Calculated properties

Cs2TiTeSe2 (Cmcm)
functional: r2SCAN+rVV10
cell volume per atom: 36.0 Å^3/atom